First-principles data

amorphous In-Ga oxide (In:Ga = 1:1), Ga atom (bonded to 4 O; 2.76 Å from the defect) at an O vacancy (charge +2; the missing O was bonded to 3 Ga; nearest metals Ga at 2.2 Å, Ga at 2.2 Å, Ga at 2.8 Å, Ga at 2.9 Å and Ga at 3.5 Å) / HSE06 on r2SCAN geometries (remark: such values missed their lab check; a learned potential made the glass) / NQCC C_Q for Ga-71 17.4 MHz
amorphous Ga₂O₃ (a-Ga₂O₃), Ga atom (bonded to 4 O at 1.82 to 1.86 Å) (the lower in coupling of 2 such), quenched structure 8, no defects / r2SCAN with semicore states (remark: such values missed their lab check; a learned potential made the glass) / NQCC C_Q for Ga-71 -14.8 MHz
amorphous Ga-Zn oxide (Ga:Zn = 1:1), Ga atom (bonded to 4 O; 3.00 Å from the defect) at an O vacancy (charge +2; the missing O was bonded to 2 Ga and 1 Zn; nearest metals Ga at 3.0 Å, Zn at 3.0 Å, Ga at 3.0 Å, Ga at 3.0 Å and Ga at 3.7 Å) / LAK on r2SCAN geometries (remark: such values missed their lab check; a learned potential made the glass; includes a lasting rearrangement of the glass) / NQCC C_Q for Ga-71 -11.7 MHz
indium gallium oxide (amorphous, 1 In per 5 Ga), Ga atom (bonded to 5 O; 3.43 Å from the defect) at an O vacancy holding one H (charge +1; as H on metal; the missing O was bonded to 3 Ga; nearest metals Ga at 1.7 Å, Ga at 2.1 Å, Ga at 2.2 Å, Ga at 3.4 Å and Ga at 3.6 Å) / r2SCAN (remark: such values missed their lab check; a learned potential made the glass; the structure isn't a minimum in HSE06; the sign means little, as η is near 1) / NQCC C_Q for Ga-71 -18.4 MHz / asymmetry parameter of the nuclear quadrupole interaction 0.91
amorphous In-Ga-Zn oxide (In:Ga:Zn = 2:3:1), Ga atom (bonded to 4 O at 1.83 to 1.89 Å), defect-free, quenched sample 4 / r2SCAN with semicore states (remark: such values missed their lab check; a learned potential made the glass) / NQCC C_Q for Ga-71 13.2 MHz
amorphous In-Ga oxide (In:Ga = 1:2), Ga atom (bonded to 4 O; 1.78 Å from the defect) at an O vacancy with one H 3.4 Å away (charge +1; as H on metal; the missing O was bonded to 1 In and 3 Ga; the metals nearest to the vacant site are Ga at 1.8 Å, Ga at 2.0 Å, Ga at 2.2 Å, In at 2.7 Å and Ga at 3.3 Å) / HSE06 on r2SCAN geometries (remark: such values missed their lab check; a learned potential made the glass) / NQCC C_Q for Ga-71 30.1 MHz
amorphous Ga-Zn oxide (Ga:Zn = 5:1), Ga atom (bonded to 4 O; 3.78 Å from the defect) at an O vacancy holding one H (charge +1; as H on metal; the missing O was bonded to 3 Ga; nearest metals Ga at 1.7 Å, Ga at 1.8 Å, Ga at 2.6 Å, Ga at 3.3 Å and Ga at 3.4 Å) / r2SCAN (remark: such values missed their lab check; a learned potential made the glass; includes a lasting rearrangement of the glass) / NQCC C_Q for Ga-71 -20.7 MHz / asymmetry parameter of the nuclear quadrupole interaction 0.65
InGaZnO₄ (amorphous, low density, 4.75 g/cm³), Ga atom (bonded to 5 O; to 4 O without the defect; 3.71 Å from the defect) at an O vacancy with one H 4.1 Å away (charge +1; as H on metal; the missing O was bonded to 2 Ga and 1 Zn; the metals nearest to the vacant site are Zn at 2.0 Å, Ga at 2.5 Å, Ga at 3.3 Å, In at 3.6 Å and In at 3.7 Å) / LAK on r2SCAN geometries (remark: such values missed their lab check; a learned potential made the glass; includes a lasting rearrangement of the glass; the sign means little, as η is near 1) / NQCC C_Q for Ga-71 -20.9 MHz